According to DFT (r2SCAN), an O atom (bonded to 3 In and 1 Ga; 2.66 Å from the defect) at interstitial H (charge +1; as a hydroxyl; nearest metals Zn at 2.4 Å, Ga at 2.5 Å, In at 2.6 Å, In at 2.7 Å and In at 2.7 Å) in amorphous In-Ga-Zn-O (In:Ga:Zn = 2:1:1) (remark: such values missed their lab check; a learned potential made the glass) has a quadrupole coupling C_Q of ¹⁷O of 2.42 MHz and a field-gradient asymmetry η of 0.74. According to PBE0-D3(BJ), the gas-phase reaction Mo(NMe2)4 + NH3 → Mo(NH2)(NMe2)3 + HNMe2 has a magnitude of the transition state's imaginary frequency of 1034 cm-1, a N-H distance in the transition state (breaking bond) of 1.363 Å, a Mo-N distance in the transition state (breaking bond) of 2.164 Å, a N-H distance in the transition state (forming bond) of 1.208 Å and a Mo-N distance in the transition state (forming bond) of 2.236 Å. At the HSE06 on r2SCAN geometries level, the O atom (of those within 4 Å) whose 1s level changes most at an O vacancy holding one H (charge -1; with two electrons trapped on metals) in amorphous InGaZnO4 of low density (4.75 g/cm³) (remark: such values missed their lab check; a learned potential made the glass; some sites may ionize in a larger cell; some sites aren't minima in HSE06; some sites include a lasting rearrangement of the glass; most sites are probably less stable than at charge +1) shows a size of the quadrupole coupling C_Q of ¹⁷O (mean over the 6 sites where it's bonded to 1 In, 1 Ga and 1 Zn) of 5.14 MHz. At the RPBE on rescaled r2SCAN geometries level, an unsupported (100) film with a thickness of 0.69 nm, made of tetragonal NbAs (space group #109) (4 monolayers, 300 K, transport along [010]) (remark: not checked against measurements; a slightly lower magnetic state may exist) shows a ballistic conductance per width of 4.22 G₀/nm, a ballistic conductance per cross-sectional area of 0.468 ×10¹⁵ S/m², a ratio to the bulk's ballistic conductance per area of 8.75 and a ratio to the bulk's conductivity (at the same constant relaxation time) of 4.11.